DFT results

Compound & Space group & Functional & Result \\
\hline
ordered Si0.5Ge0.5 & P-6m2, hexagonal & MACE-MPA-0 (machine-learned potential) & elastic constant C44 40.84 GPa; Poisson's ratio (Hill average) 0.248; Vickers hardness (empirical estimate) 7.227 GPa; longitudinal speed of sound in a polycrystal 6.118 km/s; transverse speed of sound in a polycrystal 3.542 km/s; elastic Debye temperature 418.2 K \\
WCoGe2Si2 & P4/mmm & MACE-MPA-0 (machine-learned potential) & elastic constant C44 84.16 GPa; Poisson's ratio (Hill average) 0.279; longitudinal speed of sound in a polycrystal 5.704 km/s; transverse speed of sound in a polycrystal 3.160 km/s; elastic Debye temperature 439.3 K \\